Simulation summary

Calculations on an O dangling bond (back-bonded to two Hf atoms) with added H near the amorphous HfO$_{2}$/monolayer WS$_{2}$ interface (1.5 Å into the amorphous HfO2 from interface 2) with HISS (remark: one site in one model; shallow levels aren't counted; a lower structure may be missing) yield a stable net charge for a Fermi energy anywhere between the band edges of the WS$_{2}$ monolayer of 0.00 e.